Task: estimate the r2SCAN result for the (001) facet of monoclinic LaPt2Ge2 (space group #14).
Answer: work function Φ 4.12 eV

Task: estimate the r2SCAN result for the (001) facet of Cr2Mn3Ga (space group #123).
Answer: work function Φ 4.44 eV

Task: estimate the r2SCAN+rVV10 result for the (0001) facet of TaHSe (space group #164).
Answer: work function Φ 4.99 eV

Q: What does r2SCAN give for the (10-10) facet of Ti2IrGa3 (space group #194)?
A: The work function Φ is 4.03 eV.